| formula | system | functional | remark | result |
|---|---|---|---|---|
| bare (111) face of copper | reaction [C4H9S]* + RuCpEt(CO)2 → Et* + [C4H9S]Ru(C5H5)(CO)2 (RuCpEt(CO)2 = dicarbonyl(cyclopentadienyl)(ethyl)ruthenium) at a full inhibitor layer of butanethiol (bound by BuSH → C4H9S* + ½ H2; 6.1 per nm²), A = 1.48 nm² per cell | r²SCAN+rVV10 | not checked against measurements; a surface atom is drawn up, over an unknown barrier; an inhibitor lifts off the surface, over an unknown barrier; from a constrained structure, not a true saddle | transition-state energy relative to the separated reactants 4.98 eV; activation barrier from the adsorbed state 5.37 eV |
| bare TiN(100) | reaction [C6H6N]* + TiBr4 → Br* + [C6H6N]TiBr3 at a full inhibitor layer of aniline (bound by aniline → C6H6N* + ½ H2; 4.5 per nm²), 1.78 nm² cell, gas at 10 Pa | transition-state theory on optB88-vdW//r²SCAN+rVV10 | not checked against measurements; with estimated vibrations | activation energy for reaction out of the adsorbed state from the Arrhenius equation at 400 °C 2.17 eV; log10 of the rate constant from the adsorbed state in s⁻¹ at 400 °C -4.2; log10 of the reaction probability per impingement at T = 400 °C -17.8 |
| bare (0001) face of ruthenium | reaction Ru(EtCp)(dmpd) → C14H19Ru* + H* (by C-H scission; Ru(EtCp)(dmpd) = (2,4-dimethylpentadienyl)(ethylcyclopentadienyl)ruthenium) at a full inhibitor layer of ethanol (bound by EtOH → C2H5O* + ½ H2; 5.7 per nm²), in-plane cell area 1.57 nm², pressure of the gas 10 Pa | transition-state theory on rev-vdW-DF2//r²SCAN+rVV10 | not checked against measurements; an unconfirmed saddle; the inhibitors move aside, over an unknown barrier; with estimated vibrations | activation energy for reaction out of the adsorbed state from the Arrhenius equation at 250 °C 1.66 eV; log10 of the rate constant from the adsorbed state in s⁻¹ at 250 °C -2.0; log10 of the backward rate constant (s⁻¹) at 250 °C 9.2; log10 of the reaction probability per impingement at T = 250 °C -16.9 |
| aminated monoclinic HfO2(001), with 3.8 bridging NH2 and 3.8 bridging OH per nm² | reaction Mo(CO)6 → Mo(CO)5* + CO, 1.06 nm² cell | r²SCAN+rVV10 | this method missed its lab check on barriers; the slab has a lower form | activation barrier from the adsorbed state 1.30 eV; transition-state energy relative to the separated reactants 0.66 eV |
| tungsten (110) surface with an ordered (2×1) oxygen adlayer in three-fold hollows at half-monolayer coverage | reaction RuO4 → RuO3* + O*, in-plane cell area 1.13 nm², pressure of the gas 10 Pa | transition-state theory on r²SCAN+rVV10 | this method missed its lab check on sticking probabilities; a bond of the adsorbed molecule is much longer than in the gas; a higher saddle may lie on the way; a lower path may exist; includes a rearrangement of the surface; other bonds change too; the product can fall back, so it assumes a further step that takes 1 s | log10 of the site-normalized net reaction rate in s⁻¹ at 150 °C, with competing channels neglected 0.8; log10 of the site-normalized net reaction rate in s⁻¹ at 250 °C, with competing channels neglected 0.7; log10 of the site-normalized net reaction rate in s⁻¹ at 350 °C, with competing channels neglected 0.6; log10 of the site-normalized net reaction rate in s⁻¹ at 450 °C, with competing channels neglected 0.6 |
| amorphous SiO2 with 4.1×10¹⁴ OH/cm² | reaction O-H* + Ru(acac)2(CO)2 → O-Ru(acac)(CO)2* + Hacac (Ru(acac)2(CO)2 = bis(acetylacetonato)dicarbonylruthenium) at a full inhibitor layer of (dimethylamino)trimethylsilane (bound by SiMe3(NMe2) + H* → SiC3H9* + C2H7N; 2.8 per nm²), less one molecule per cell,, A = 1.45 nm² per cell | ωB97M-V//r²SCAN+rVV10 | not checked against measurements; one patch of a glass that a learned potential made; the slab has a lower form; the top may be a constrained point on the way into the layer | transition-state energy relative to the separated reactants 0.00 eV; change in transition-state energy due to the inhibitor (inhibited − uninhibited, most favorable site on each) 0.23 eV |